Crystal, Space group, Case, Functional, Remark, Result
Ti3Ta5C4, P3m1, -, r2SCAN meta-GGA, -, density of states within about 0.4 eV of the Fermi level 0.579 states/eV per atom
Ti2ReRu, Fm-3m, "V substituting for Re, 1 in 8", DFT (PBE), -, density of states within about 0.4 eV of the Fermi level 0.641 states/eV per atom; spin polarisation near the Fermi level 1.93 %; net spin moment of the cell 2.298 μB; largest spin moment on one atom 1.735 μB
bilayer iridate Sr3Ir2O7, Ccce, "point defect V_Ir^0, 48-atom cell", r2SCAN+rVV10, doubtful, density of states within about 0.4 eV of the Fermi level 0.591 states/eV per atom
TaWS3Se, -, free-standing 2D crystal, r2SCAN meta-GGA, doubtful, density of states within about 0.4 eV of the Fermi level 0.420 states/eV per atom
ThSc3As4, Pm-3m, -, rev-vdW-DF2, -, density of states within about 0.4 eV of the Fermi level 0.316 states/eV per atom
Ta2NbC3, C2/m, -, PW91, -, density of states within about 0.4 eV of the Fermi level 0.337 states/eV per atom
ordered Ta0.25Nb0.75N, P-6m2, "point defect V_Nb^0 (site 1 of 2), 32-atom cell", optB88-vdW, -, density of states within about 0.4 eV of the Fermi level 0.264 states/eV per atom
CoNiSi4, C2/m, -, PBE+rVV10L, -, density of states within about 0.4 eV of the Fermi level 0.183 states/eV per atom
pyrite-type CuS2, -, -, DFT (PBE), -, density of states within about 0.4 eV of the Fermi level 0.492 states/eV per atom
PtSTe, P3m1, "Sb substituting for S, 25% Sb", r2SCAN+rVV10, -, density of states within about 0.4 eV of the Fermi level 0.251 states/eV per atom
TiZrGe2Si2, F222, -, r2SCAN meta-GGA, -, density of states within about 0.4 eV of the Fermi level 0.338 states/eV per atom
Al4HfZrC5, Cm, -, DFT (PBE), -, density of states within about 0.4 eV of the Fermi level 0.156 states/eV per atom
AuBe5-type ZrNi5, F-43m, "Au substituting for Ni (16-fold site), 1 in 20", RPBE, doubtful, density of states within about 0.4 eV of the Fermi level 1.002 states/eV per atom; spin polarisation near the Fermi level -13.39 %
rock-salt VC, Fm-3m, "point defect Zr_V, 1 in 16", r2SCAN meta-GGA, -, density of states within about 0.4 eV of the Fermi level 0.519 states/eV per atom
CoCuSn2, P-3m1, "neutral Cu-on-Co antisite, 36-atom cell", DFT (PBEsol), -, density of states within about 0.4 eV of the Fermi level 0.585 states/eV per atom
TaWS4, P-6m2, "Nb substituting for Ta, 1 in 4", DFT-LDA, -, density of states within about 0.4 eV of the Fermi level 0.337 states/eV per atom